Computed values

| compound | system | theory | remark | (+/-) level relative to the valence band maximum [eV] |
|---|---|---|---|---|
| yttrium aluminum garnet (Y3Al5O12) | Ge-for-Y substitution | G0W0@r²SCAN + r²SCAN relaxation energies | the host's gap may be too narrow; not converged with the cell's size; not checked against measurements | 3.67 |